DFT results

## SrVF₆ (R3̄m, No. 166), +2% biaxial strain in the (11-20) plane
SevenNet-l3i5+D3(BJ) (machine-learned potential) results
volume per atom: 13 A^3/atom

## Ge7Si3 (Imm2)
PET-MAD-S 1.6 (machine-learned potential) results
volume per atom: 22 A^3/atom

## RbGaAsH (P3m1)
HSE06 results
volume per atom: 23 A^3/atom

## ZnGaSn (Fmmm, No. 69)
r2SCAN results
volume per atom: 21 A^3/atom